Computed values

## C2H6O2N4 in P21/c
HSE06 hybrid DFT results
calculated band gap: 4.5 eV